Simulation summary

crystal	space group	case	functional	ΔE_f [eV atom⁻¹]	measured
hexagonal Ti₂Fe₃Al	#194	-	r2SCAN meta-GGA	-0.31	-
tetragonal La₂Fe₃RhGe₄	#115	-	r2SCAN meta-GGA	-0.56	-
Li2PtTeSe5	P21/c	no spin	r2SCAN meta-GGA	-0.62	-
orthorhombic WNiRu	#62	-	r2SCAN meta-GGA	-0.01	-
orthorhombic SbSeI	#62	-	r²SCAN+rVV10	-0.37	formation enthalpy -22.3 kcal/mol, or -0.322 eV/atom (vapour pressure measurement)
ZnTi2GeS6	P-1	-	r²SCAN+rVV10	-1.06	-
PNTe	P-1	-	r²SCAN+rVV10	-0.14	-
Ca4HfAs4	C2/c	-	r2SCAN meta-GGA	-1.35	-
monoclinic CrSnSeO₄	#4	-	r²SCAN+U+rVV10	-1.70	-
tetragonal ScSbN	#139	-	r²SCAN+rVV10	-1.21	-
tetragonal B₃P₃N₈	#81	-	HSE06 hybrid DFT	-0.50	-
orthorhombic CaVO₃F	#54	-	r2SCAN meta-GGA	-3.09	-
cubic Mn₂₀Al₃C₆	#225	-	r2SCAN meta-GGA	-0.03	-
monoclinic NaIn₄Ru₃O₁₄	#5	-	r2SCAN meta-GGA	-1.47	-
monoclinic Ag₂ScSbO₅	#5	-	r²SCAN+rVV10	-1.67	-
Ga2AlB3	P-3	-	r2SCAN meta-GGA	0.13	-